rutile tin dioxide in P4₂/mnm, pair made of substitutional F on the O site and an O vacancy defect, charge +1, atom: O with 3 Sn at 2.04 to 2.09 Å, 2.8 Å from the defect by DFT-r2SCAN -> O Bader charge q (ground state) -1.27 e, shift in the QTAIM atomic charge of O from its value in the defect-free crystal 0.02 e
a-In–Ga–Zn–O with cation ratio In:Ga:Zn = 3:2:1, O atom (bonded to 1 In, 1 Ga and 2 Zn at 1.85 to 2.39 Å), quenched structure 1, no defects by HSE06 on r²SCAN geometries (remark: such values missed their lab check; a learned potential made the glass) -> C_Q (e²qQ/h) of ¹⁷O -2.70 MHz
tantalum in Im3̄m, H substituting for Ta in an off-center position by RPBE (remark: not checked against measurements) -> defect formation energy relative to the lowest-energy H site 2.60 eV
a-In–Ga–Zn–O with cation ratio In:Ga:Zn = 2:1:1, Ga atom (with a share of the trapped electrons; neighbours O at 1.86 and 1.90 Å; H at 1.99 Å; nearest metal Ga at 2.48 Å; 1.99 Å from the defect) at an O vacancy holding one H (charge -1; as H on metal; the missing O was bonded to 1 In, 1 Ga and 1 Zn; nearest metals Zn at 1.9 Å, In at 2.2 Å, Ga at 2.4 Å, Ga at 3.0 Å and Ga at 3.4 Å) by HSE06 ΔSCF on r²SCAN geometries (remark: not checked against measurements; a learned potential made the glass; metals trap two of the electrons, and in HSE06 such forms are almost never as stable as charge +1; includes a lasting rearrangement of the glass; without the cell's charged background, about 0.2 eV higher per unit of positive charge) -> Ga 2p core-level binding energy shift relative to the Ga average in the defect-free film 0.03 eV